crystal	space group	observed	functional	ΔE_f [eV/atom]
NbAl5	P6_322	-	r2SCAN meta-GGA	-0.23
Ba5Pd6	Cmmm	-	r2SCAN meta-GGA	-0.57
CuNiF6	P-1	-	r2SCAN+U	-1.69
LaNb3O6	P6322	-	r2SCAN meta-GGA	-2.99
Y2GaAl5	Cmcm	-	r2SCAN meta-GGA	-0.47
galena (PbS)	Fm-3m	formation enthalpy -98.6 kJ/mol (B1, 298.15 K)	r2SCAN+rVV10	-0.67
ScBO3	P2_1/c	-	r2SCAN meta-GGA	-3.25
MnNi7	Fm-3m	-	r2SCAN meta-GGA	-0.08
SrAgSF	P4/nmm	-	r2SCAN meta-GGA	-2.27
Ag3PS4	Pmn2_1	-	r2SCAN meta-GGA	-0.27
MnSb7	R-3m	-	r2SCAN meta-GGA	0.06
Cu3Ga	Pm-3m	-	r2SCAN meta-GGA	-0.10
K2HoF5	Pnma	-	r2SCAN0	-3.87
PtSiS	Pbca	-	HSE06 hybrid DFT	-0.82
LaTiS3	Pnma	-	r2SCAN meta-GGA	-2.06
Os4Te3Se2S3	R3	-	r2SCAN+rVV10	-0.26